Crystal  Symmetry  Case  Functional  Remark  ΔEf [eV]
SrPdP  P63/mmc  neutral Pd vacancy, Pd-rich  r2SCAN  -  1.35
Cr1 N3 Sr2  #2  point defect Va_Cr^×, Cr-rich limit  r2SCAN  -  4.91
Co7 Y2  #166  point defect Va_Y^×, Y-rich growth conditions, 6c site at fractional coordinates (0, 0, 0.35)  r2SCAN  Another defect let the crystal relax to a form that is 4 meV per atom lower, so the crystal may be unstable, though in a metal so small a gain may come from the sampling of k-points  1.72
beta-SiB3  -  point defect Va_Si^×, 8h position, fractional coordinates 0, 0.15, 0.0, under silicon-rich conditions  r2SCAN  -  3.08